Simulation summary

The neutral point defect V_Ti (next to 2 C and 4 N) in HfTi3C2N2 (Pmmm, No. 47) (32 atoms per supercell) was studied in GGA-PBEsol, where its DOS near EF (about ±0.4 eV) equals 0.249 states/eV per atom.
Within HSE, a (100)-oriented Rb2PdH4 surface (P42/mnm, No. 136) (14.5 Å slab) is found to have an E_surf of 0.2 J/m2.
Within HSE, Ca3Mg2Ag (P4/mmm, No. 123) (remark: doubtful: it includes the strain energy of another functional's geometry) is found to have a ΔEf of -0.1 eV atom⁻¹.
Al2GeTe (I-42d, No. 122) was studied in GGA-PBEsol, where its direction-averaged hole mass mh (harmonic mean) equals 0.196 m₀, its G_VRH equals 28.66 GPa, its E_Hill equals 73.02 GPa, its elastic constant C11 equals 78.96 GPa, its elastic constant C12 equals 41.26 GPa and its elastic constant C13 equals 40.30 GPa.